First-principles data

- SrIrBe [P4/nmm, no. 129]: vdW-DF3-opt2 energy of formation -0.4 eV/atom